{"compound": "Y13Co2", "space_group": "P-1", "method": "r²SCAN", "net magnetization [μB/atom]": 0.00}
{"compound": "Zr10In3Bi3", "space_group": "P-62m", "method": "r²SCAN", "net magnetization [μB/atom]": 0.00}